{"formula": "Pd2Si", "sg": "No. 189", "case": "stoichiometric composition", "xc": "RPBE + transition-state theory with r²SCAN vibrations", "remark": "the same calculation in r2SCAN missed its lab check on diffusion in compounds; the vibrations may not be converged with the k-points; the crystal distorts easily, so it may depend on the cell; may be far off, as the crystal is nearly unstable; a lower path may exist", "log10 of the net-transport (not tracer) diffusivity of Si in cm²/s at 100 °C (along c)": -15.1, "log10 of the net-transport (not tracer) diffusivity of Si in cm²/s at 300 °C (along c)": -12.5, "log10 of the net-transport (not tracer) diffusivity of Si in cm²/s at 400 °C (along c)": -11.9}